First-principles data

1. RbNaZnO2 (C2/c, monoclinic): hybrid DFT (HSE06) mass density 4.315 g/cm³, average nearest-neighbor distance 2.243 angstrom, lattice parameter a 6.773 angstrom, b 10.03 angstrom, c-axis lattice parameter 5.552 angstrom, conventional unit cell angle β 122.8 °